{"formula": "cubic CdO", "sg": "Fm-3m", "case": "Cr_Cd, 6.25% Cr", "xc": "GGA-PBEsol", "lattice constant a [Å]": 4.670, "mean distance from the doped site to its 6 nearest neighbours [Å]": 2.053, "change in volume per atom [%]": -1.075}
{"formula": "BP", "sg": "R-3m", "case": "(11-20) surface, 4.8 Å film", "xc": "r2SCAN+D3(BJ)-ATM", "surface energy [J/m²]": 2.4}
{"formula": "TaNbC2", "sg": "P-6m2", "case": "(11-20) surface, 9.3 Å film", "xc": "GGA-PBE", "mean distance to the nearest neighbour [Å]": 2.096, "distance between the film's outermost nuclei [Å]": 7.934, "shortest distance between two atoms [Å]": 2.031}
{"formula": "CrGe2Se2S", "sg": "Immm", "xc": "LDA", "formation energy [eV per atom]": -0.2}
{"formula": "orthorhombic Fe2CoAg", "sg": "Pmmm", "case": "(110) surface, 4.3 Å film", "xc": "GGA-PBE", "work function [eV]": 4.5}
{"formula": "rhombohedral ordered Hf0.5Ti0.5C", "sg": "R-3m", "case": "(11-20) surface, 6.4 Å film", "xc": "GGA-PBE", "surface energy [J/m²]": 3.3}
{"formula": "tetragonal Hf4Ni4AlSn", "sg": "P4/m", "xc": "BLYP", "density of states within about 0.4 eV of the Fermi level [states/eV per atom]": 0.555}
{"formula": "wurtzite GaP", "sg": "P63mc", "case": "(11-20) surface, 5.7 Å film", "xc": "MACE-MPA-0 (machine-learned potential)", "surface energy [J/m²]": 0.6, "measured": "GaP (F-43m): surface energy 2 J/m² (single crystal, (111) face, indentation bend fracture)"}
{"formula": "trigonal Zr3S2Se4", "sg": "P-3m1", "case": "As_S, 1 in 8", "xc": "PBE+D3(BJ)", "remark": "doubtful", "net spin moment of the cell [μB]": 0.317, "largest spin moment on one atom [μB]": 0.043}
{"formula": "A-type Y2O3", "case": "neutral V_O (4-fold site), 30-atom cell, O-rich", "xc": "GGA-PBEsol", "formation energy [eV]": 6.6}
{"formula": "tetragonal NbNO", "sg": "I41md", "case": "(110) surface, 7.0 Å film", "xc": "MACE-MPA-0 (machine-learned potential)", "surface energy [J/m²]": 1.2}
{"formula": "cubic CsK2GaCl6", "sg": "Fm-3m", "xc": "PET-OMat-S (machine-learned potential)", "volume [Å³ per atom]": 35}